CsKAg2TiTe4 (Pma2)
functional: PBEsol
mixing enthalpy with respect to P42/mcm Cs2Ag2TiTe4 and P42/mcm K2Ag2TiTe4: 3.669 meV atom⁻¹